DFT results

an extra Cr atom in amorphous InGaZnO4, charge +4, mean over cells' lowest sites by r2SCAN (remark: a learned potential made the glass) => Bader charge of Cr 2.03 e, M_tot 2 Bohr magnetons